First-principles data

[TASK on r2SCAN geometries] 3C-SiC (F-43m) with Al on 1.56% of the Si sites (7.6×10²⁰ cm⁻³), periodic array of neutral dopants, at the undoped r2SCAN lattice, no spin-orbit coupling (remark: the same calculation in HSE06 missed its lab check): calculated change in the band gap on doping (between the host-like band edges) = -0.027 eV
[TASK on r2SCAN geometries] SnO2 (P42/mnm) at a substitutional F doping level of 8.6×10²⁰/cm³ (1.56% of O positions), without spin-orbit coupling, periodic arrangement of neutral dopant atoms, undoped bulk r2SCAN cell dimensions (remark: the same calculation in HSE06 missed its lab check): calculated change in the band gap on doping (between the host-like band edges) = -0.059 eV
[HSE06 on r2SCAN geometries] heavily gallium-doped silicon (Fd-3m, 3.12% of sites substituted, 1.5×10²¹ cm⁻³), without spin-orbit coupling, periodic arrangement of neutral dopant atoms, undoped bulk r2SCAN cell dimensions (remark: this method missed its lab check): calculated change in the band gap on doping (between the host-like band edges) = -0.129 eV
[r²SCAN] GaN (P63mc) with Te on 1.39% of the N sites (6.1×10²⁰ cm⁻³), periodic array of neutral dopants, at the undoped r2SCAN lattice, no spin-orbit coupling (remark: the same calculation in HSE06 missed its lab check): calculated change in the band gap on doping (between the host-like band edges) = -0.053 eV